B2CSe (R3m), sheet, 1 layer | LAK | calculated electronic band gap: 1.1 eV
platinum (R$\bar{3}$m, No. 166), neutral Pt vacancy, 27-atom supercell at +2.4% equibiaxial strain parallel to (111), pure elements as reservoirs | MEAM (force field) | formation enthalpy: 1.7 eV [expt.: Pt (fcc, Fm-3m): vacancy formation energy 1.51 eV]
zinc silicon nitride (R3m, No. 160), (11$\bar{2}$0) surface, slab thickness = 9.2 Å | GGA-PBE | electron affinity χ: 4.2 eV
ordered Ga$_{0.25}$Sc$_{0.75}$N (Pmm2, No. 25), Cd-for-Ga substitution, 1-in-4 replacement | rSCAN (remark: doubtful: it includes the strain energy of another functional's geometry) | substitution energy: 2.1 eV
tantalum disulphide (R$\bar{3}$m, No. 166), free-standing 2D crystal, 2-layer stack | PBE+D3(BJ) | cleavage energy: 0.6 J/m²
SrPbLa4O8 (Amm2) | GGA-PBE | hole eff. mass (directional harmonic avg.): 2.754 m₀ | maximum zone-centre vibrational frequency of the computational cell: 482.8 cm^-1
lutetium nickel borocarbide (I4/mmm, No. 139), (100) surface, slab thickness = 3.4 Å | r²SCAN | mean nearest-neighbor separation: 1.797 Å | film thickness t from the outermost nuclear positions: 1.995 Å | min. internuclear distance: 1.473 Å
yuanjiangite (AuSn) | GGA-PBEsol | a: 4.336 Å | cell length c: 5.539 Å | D$_{calc}$: 11.63 g/cc | mean nearest-neighbor separation: 2.815 Å | min. internuclear distance: 2.769 Å [expt.: a = 4.323, c = 5.517 Å (δ), density 11.74 g/cm³ (δ, NiAs type)]
tetragonal rutile vanadium(IV) oxide, (001) surface, slab thickness = 7.0 Å | GGA-PBE | magnetic moment per atom: 0.2 μB per atom
NbVO$_5$ (Cc, No. 9) | HSE | calculated largest gap near E$_F$: 3.415 eV | calculated energy separation between the highest filled and lowest empty states: 3.415 eV
In$_3$PAs$_2$ (I$\bar{4}$m2, No. 119), (100) surface, slab thickness = 8.5 Å | GGA-PBEsol | electron affinity χ: 4.1 eV
Ga$_2$Al$_2$P$_3$As (Cm, No. 8) | PET-OMat-S (machine-learned potential) | volume: 22 A^3/atom